Simulation summary

crystal; symmetry; theory; remark; energy of mixing from TaRh3Co3Al and NbRh3Co3Al in the Amm2 structure [meV/atom]
TaNbRh6Co6Al2; Imm2; SOGGA11; doubtful: it includes the strain energy of another functional's geometry; 0.054